Nb₃Mo₃Al₂ [Pmm2, orthorhombic], +1.6% uniaxial strain along [100] by PBEsol -> theoretical band gap 0.00 eV